Simulation summary

According to transition-state theory on ωB97M-V//r²SCAN+rVV10, the reaction C4H12NSi* + H2O → C4H13NOSi + H* at a full inhibitor layer of bis(dimethylamino)dimethylsilane (bound by SiMe2(NMe2)2 + H* → SiC4H12N* + C2H7N; 1.7 per nm²) on amorphous HfO2 with 6.7 OH per nm² (1.19 nm² cell, gas at 10 Pa) (remark: r2SCAN+rVV10 missed its lab check on layers' densities and losses; one patch of a glass that a learned potential made; the saddle covers only part of the step; with estimated vibrations) has a lg(r_net / s⁻¹) per site, competing pathways excluded, T = 150 °C of -9.8, a lg(r_net / s⁻¹) per site, competing pathways excluded, T = 250 °C of -7.8, a lg(r_net / s⁻¹) per site, competing pathways excluded, T = 350 °C of -6.4 and a lg(r_net / s⁻¹) per site, competing pathways excluded, T = 450 °C of -5.4. According to transition-state theory on optB88-vdW//r²SCAN+rVV10, the reaction [C4H10O3P]H* + Hf(NEtMe)4 → [C4H10O3P]Hf(NEtMe)3* + HNEtMe (Hf(NEtMe)4 = tetrakis(ethylmethylamido)hafnium) at a full inhibitor layer of butylphosphonic acid (bound by BuPO3H2 → PC4H10O3* + ½ H2; 5.4 per nm²) on clean (110) surface of tungsten (supercell area 1.48 nm², p_gas = 10 Pa) (remark: not checked against measurements; from a constrained structure, not a true saddle; the final products' energy is unknown; with estimated vibrations) has a lg(r_net / s⁻¹) per site, competing pathways excluded, T = 150 °C of -66.7, a lg(r_net / s⁻¹) per site, competing pathways excluded, T = 250 °C of -55.3 and a lg(r_net / s⁻¹) per site, competing pathways excluded, T = 350 °C of -47.6. At the transition-state theory on r²SCAN+rVV10 level, the reaction O-H* + MoCl5 → O-MoCl4* + HCl at a full inhibitor layer of trimethoxy(propyl)silane (bound by Si(nPr)(OMe)3 + H* → SiC5H13O2* + CH4O; 1.8 per nm²), less one molecule per cell, on H/O/TiN(111) with a full O layer on the next-layer N sites and an H:O ratio of 1:3, H sitting on O (supercell area 1.62 nm², p_gas = 10 Pa) (remark: not checked against measurements; each molecule is taken to wait as the bound ion; the adsorbed precursor is ionized, so this holds only at about one per cell; with estimated vibrations) shows a lg(r_net / s⁻¹) per site, competing pathways excluded, T = 250 °C of 2.9, a lg(r_net / s⁻¹) per site, competing pathways excluded, T = 400 °C of 4.1 and a lg(r_net / s⁻¹) per site, competing pathways excluded, T = 550 °C of 4.0. According to transition-state theory on rev-vdW-DF2//r²SCAN+rVV10, the reaction O-[C3H9Si]* + MoCl5 → O-MoCl4* + [C3H9Si]Cl at a full inhibitor layer of (dimethylamino)trimethylsilane (bound by SiMe3(NMe2) + H* → SiC3H9* + C2H7N; 2.8 per nm²), less one molecule per cell, on amorphous SiO2 surface with an OH density of 4.1 nm⁻² (supercell area 1.45 nm², p_gas = 10 Pa) (remark: not checked against measurements; an unconfirmed saddle; one patch of a glass that a learned potential made; the slab has a lower form; with estimated vibrations) has a lg(r_net / s⁻¹) per site, competing pathways excluded, T = 250 °C of -13.7, a lg(r_net / s⁻¹) per site, competing pathways excluded, T = 400 °C of -10.8 and a lg(r_net / s⁻¹) per site, competing pathways excluded, T = 550 °C of -8.9. At the transition-state theory on r²SCAN+rVV10 level, the reaction [C2H3N3]* + Ru(tmm)(CO)3 → [C2H3N3]Ru(tmm)(CO)2* + CO (Ru(tmm)(CO)3 = tricarbonyl(trimethylenemethane)ruthenium) at a full inhibitor layer of 1,2,4-triazole (bound by triazole → C2H3N3*; 3.8 per nm²), less one molecule per cell, on clean (0001) surface of ruthenium (supercell area 1.57 nm², p_gas = 10 Pa) (remark: not checked against measurements; from a constrained structure, not a true saddle; other bonds change too; the rate leaves out the wait in a deeper state, so may be far too fast; the top may be a constrained point on the way into the layer; with estimated vibrations) shows a lg(r_net / s⁻¹) per site, competing pathways excluded, T = 150 °C of 4.2, a lg(r_net / s⁻¹) per site, competing pathways excluded, T = 250 °C of 4.2 and a lg(r_net / s⁻¹) per site, competing pathways excluded, T = 350 °C of 4.1. According to transition-state theory on optB88-vdW//r²SCAN+rVV10, the reaction O-H* + MoCl5 → O-MoCl4* + HCl on a-WO3 with 4.1 OH/nm² (W native oxide model) (supercell area 1.46 nm², p_gas = 10 Pa) (remark: r2SCAN+rVV10 missed its lab check on sticking probabilities; a lower path may exist; one patch of a glass that a learned potential made) has a lg(r_net / s⁻¹) per site, competing pathways excluded, T = 150 °C of 0.4, a lg(r_net / s⁻¹) per site, competing pathways excluded, T = 250 °C of 2.2, a lg(r_net / s⁻¹) per site, competing pathways excluded, T = 350 °C of 2.0 and a lg(r_net / s⁻¹) per site, competing pathways excluded, T = 450 °C of 1.8. At the transition-state theory on optB88-vdW//r²SCAN+rVV10 level, the reaction AcOH → C2H3O2* + H* (by C-H scission; AcOH = acetic acid) on clean (111) surface of copper (supercell area 0.88 nm², p_gas = 10 Pa) (remark: r2SCAN+rVV10 missed its lab check on sticking probabilities; assumes that the H is carried off; with estimated vibrations) shows a lg(r_net / s⁻¹) per site, competing pathways excluded, T = 150 °C of -8.3, a lg(r_net / s⁻¹) per site, competing pathways excluded, T = 250 °C of -6.5, a lg(r_net / s⁻¹) per site, competing pathways excluded, T = 350 °C of -5.3 and a lg(r_net / s⁻¹) per site, competing pathways excluded, T = 450 °C of -4.3. According to transition-state theory on optB88-vdW//r²SCAN+rVV10, the reaction [C4H9S]* + Hf(NMe2)4 → NMe2* + [C4H9S]Hf(NMe2)3 (Hf(NMe2)4 = tetrakis(dimethylamido)hafnium) at a full inhibitor layer of butanethiol (bound by BuSH → C4H9S* + H*; 5.1 per nm²), less one molecule per cell, on bare C54-TiSi2(001) (1.57 nm² cell, gas at 10 Pa) (remark: not checked against measurements; from a constrained structure, not a true saddle; the slab has a lower form; the true top may be higher; with estimated vibrations) has a lg(r_net / s⁻¹) per site, competing pathways excluded, T = 150 °C of -25.9, a lg(r_net / s⁻¹) per site, competing pathways excluded, T = 250 °C of -22.3 and a lg(r_net / s⁻¹) per site, competing pathways excluded, T = 350 °C of -19.9. At the transition-state theory on r²SCAN+rVV10 level, the reaction Hf(NEtMe)4 → Hf(NEtMe)3* + NEtMe* (with further changes of bonds; Hf(NEtMe)4 = tetrakis(ethylmethylamido)hafnium) on Cu2O(100) surface bearing 5.6 bridging OH groups per nm², representing the native oxide of copper (supercell area 1.43 nm², p_gas = 10 Pa) (remark: this method missed its lab check on sticking probabilities; a higher saddle may lie on the way; an unconfirmed saddle; from a constrained structure, not a true saddle; other bonds change too; the product can fall back, so it assumes a further step that takes 1 s; with estimated vibrations) shows a lg(r_net / s⁻¹) per site, competing pathways excluded, T = 150 °C of 4.1, a lg(r_net / s⁻¹) per site, competing pathways excluded, T = 250 °C of 3.7, a lg(r_net / s⁻¹) per site, competing pathways excluded, T = 350 °C of 1.7 and a lg(r_net / s⁻¹) per site, competing pathways excluded, T = 450 °C of -0.9. According to transition-state theory on r²SCAN+rVV10, the reaction Ru(tmm)(CO)3 → Ru(tmm)(CO)2* + CO (Ru(tmm)(CO)3 = tricarbonyl(trimethylenemethane)ruthenium) at a full inhibitor layer of acetic acid (bound by AcOH + OH* → C2H3O2* + H2O; 3.9 per nm²), less one molecule per cell, on amorphous Ta2O5 surface with an OH density of 4.7 nm⁻² (supercell area 1.27 nm², p_gas = 10 Pa) (remark: not checked against measurements; from a constrained structure, not a true saddle; one patch of a glass that a learned potential made; other bonds change too; the slab has a lower form; with estimated vibrations) has a lg(r_net / s⁻¹) per site, competing pathways excluded, T = 150 °C of -12.3, a lg(r_net / s⁻¹) per site, competing pathways excluded, T = 250 °C of -10.1 and a lg(r_net / s⁻¹) per site, competing pathways excluded, T = 350 °C of -8.6. According to transition-state theory on rev-vdW-DF2//r²SCAN+rVV10, the reaction MoO2(acac)2 → C10H13MoO6* + H* (by C-H scission; MoO2(acac)2 = bis(acetylacetonato)dioxomolybdenum) at a full inhibitor layer of (dimethylamino)trimethylsilane (bound by SiMe3(NMe2) → SiC5H14N* + ½ H2; 2.0 per nm²) on clean (110) surface of molybdenum (supercell area 1.54 nm², p_gas = 10 Pa) (remark: not checked against measurements; a higher saddle may lie on the way; an unconfirmed saddle; the inhibitors move aside, over an unknown barrier; with estimated vibrations) has a lg(r_net / s⁻¹) per site, competing pathways excluded, T = 150 °C of 4.2, a lg(r_net / s⁻¹) per site, competing pathways excluded, T = 250 °C of 4.1 and a lg(r_net / s⁻¹) per site, competing pathways excluded, T = 350 °C of 4.1. According to transition-state theory on HSE06-D3(BJ)//r²SCAN+rVV10, the reaction [C2H3O2]* + Hf(OtBu)4 → OtBu* + [C2H3O2]Hf(OtBu)3 (Hf(OtBu)4 = tetrakis(tert-butoxo)hafnium) at a full inhibitor layer of acetic acid (bound by AcOH + NH2* → C2H3O2* + NH3; 4.3 per nm²), less one molecule per cell, on amorphous Si3N4 with 4.3 NH2 and 4.3 NH per nm² (1.16 nm² cell, gas at 10 Pa) (remark: not checked against measurements; an unconfirmed saddle; crowded by its periodic images; its edge-sharing tetrahedra may be unusually reactive; one patch of a glass that a learned potential made; the slab has a lower form; with estimated vibrations) has a lg(r_net / s⁻¹) per site, competing pathways excluded, T = 150 °C of -35.1, a lg(r_net / s⁻¹) per site, competing pathways excluded, T = 250 °C of -29.9 and a lg(r_net / s⁻¹) per site, competing pathways excluded, T = 350 °C of -26.3. According to transition-state theory on rev-vdW-DF2//r²SCAN+rVV10, the reaction Ru(tmm)(CO)3 → Ru(tmm)(CO)2* + CO (Ru(tmm)(CO)3 = tricarbonyl(trimethylenemethane)ruthenium) at a full inhibitor layer of 3-hexyne (bound by hexyne + H* → C6H11*; 3.0 per nm²) on hydroxylated monoclinic ZrO2 (-111) surface with a bridging OH density of 4.5 nm⁻² (supercell area 1.33 nm², p_gas = 10 Pa) (remark: not checked against measurements; from a constrained structure, not a true saddle; the final products' energy is unknown; with estimated vibrations) has a lg(r_net / s⁻¹) per site, competing pathways excluded, T = 150 °C of -49.5, a lg(r_net / s⁻¹) per site, competing pathways excluded, T = 250 °C of -40.2 and a lg(r_net / s⁻¹) per site, competing pathways excluded, T = 350 °C of -33.8. At the transition-state theory on HSE06-D3(BJ)//r²SCAN+rVV10 level, the reaction O-H* + MoO2Cl2 → O-MoO2Cl* + HCl at a full inhibitor layer of 1,2-ethanedithiol (bound by ethanedithiol + OH* → C2H5S2* + H2O; 2.7 per nm²) on amorphous Al2O3 with 7.2 OH per nm² (1.11 nm² cell, gas at 10 Pa) (remark: not checked against measurements; one patch of a glass that a learned potential made; the slab has a lower form; with estimated vibrations) shows a lg(r_net / s⁻¹) per site, competing pathways excluded, T = 250 °C of -7.9, a lg(r_net / s⁻¹) per site, competing pathways excluded, T = 400 °C of -6.5 and a lg(r_net / s⁻¹) per site, competing pathways excluded, T = 550 °C of -5.5.